When MgCoIrSn in F$\bar{4}$3m (+1.5% biaxial strain in the (110) plane) is calculated with WC, the mean density of states in a window of roughly ±0.2 eV centred on E$_{F}$ is 0.495 states/eV per atom, the mean magnitude of the group velocity on the Fermi surface is 3.687 10⁵ m/s, the spin polarization ratio near the Fermi energy is 37.88 % and the largest atomic spin magnetic moment is 0.339 μ_B.
We ran r²SCAN on Pt5PdZn4 in P4/mmm and found that its mean density of states in a window of roughly ±0.2 eV centred on E$_{F}$ is 0.397 states/eV per atom.
We ran GGA-PBEsol on AuCuIn$_{2}$Si$_{4}$ in P3m1 (remark: doubtful) and found that its mean density of states in a window of roughly ±0.2 eV centred on E$_{F}$ is 0.426 states/eV per atom.
We ran MS1 on PtAu$_{2}$Cu$_{4}$ in Cmmm and found that its mean density of states in a window of roughly ±0.2 eV centred on E$_{F}$ is 0.339 states/eV per atom.
We ran HSE06 on Ta$_{2}$Ru in C2/m (+2.4% uniaxial strain along [100], other dimensions held) and found that its mean density of states in a window of roughly ±0.2 eV centred on E$_{F}$ is 0.477 states/eV per atom, its ΔE vs. the undeformed cell is 9.534 meV/atom and its uniaxial normal stress (compression negative) is 7.380 GPa.
When LaPdIn$_{2}$Si in I4mm is calculated with HSE06, the mean density of states in a window of roughly ±0.2 eV centred on E$_{F}$ is 0.216 states/eV per atom.
We ran r²SCAN on Zr$_{2}$PtCo$_{3}$Si$_{4}$ in P$\bar{4}$m2 and found that its mean density of states in a window of roughly ±0.2 eV centred on E$_{F}$ is 0.466 states/eV per atom, its Voigt–Reuss–Hill shear modulus is 91.87 GPa, its Hill-averaged Young's modulus is 239.1 GPa, its C$_{11}$ is 313.4 GPa, its C$_{12}$ is 124.5 GPa and its C$_{13}$ is 150.8 GPa.
When ScRuZn5 in P4/mmm (on the lattice of ScRuAl5) is calculated with LAK, the mean density of states in a window of roughly ±0.2 eV centred on E$_{F}$ is 0.620 states/eV per atom.
We ran HSE06 on Nb$_{6}$CoRh in Pm$\bar{3}$ and found that its mean density of states in a window of roughly ±0.2 eV centred on E$_{F}$ is 0.370 states/eV per atom.
When PdO$_{2}$F$_{5}$ in P1 is calculated with LDA, the mean density of states in a window of roughly ±0.2 eV centred on E$_{F}$ is 0.648 states/eV per atom.
We ran GGA-PBEsol on beta-W (-1% uniaxial strain along [111]) (remark: doubtful: the average over energy may be far from the value at the Fermi level itself, and can even change the other way) and found that its mean density of states in a window of roughly ±0.2 eV centred on E$_{F}$ is 0.364 states/eV per atom.
When Hf$_{2}$VIn in P4/mmm is calculated with revTPSS, the mean density of states in a window of roughly ±0.2 eV centred on E$_{F}$ is 1.038 states/eV per atom and the mean magnitude of the group velocity on the Fermi surface is 2.860 10⁵ m/s.
We ran GGA-PBEsol on EuNi$_{4}$Sb$_{2}$ in R$\bar{3}$m and found that its mean density of states in a window of roughly ±0.2 eV centred on E$_{F}$ is 1.091 states/eV per atom, its spin polarization ratio near the Fermi energy is 47.13 % and its largest atomic spin magnetic moment is 6.771 μ_B.
We ran SCAN+rVV10 on SiC in P$\bar{4}$m2 and found that its mean density of states in a window of roughly ±0.2 eV centred on E$_{F}$ is 0.225 states/eV per atom.
We ran WC on Sr$_{2}$HfFeO$_{6}$ in Fm$\bar{3}$m and found that its mean density of states in a window of roughly ±0.2 eV centred on E$_{F}$ is 0.365 states/eV per atom, its spin polarization ratio near the Fermi energy is -100 % and its largest atomic spin magnetic moment is 1.656 μ_B.
When Rh2In3 in P-3m1 is calculated with HSE06, the mean density of states in a window of roughly ±0.2 eV centred on E$_{F}$ is 0.523 states/eV per atom.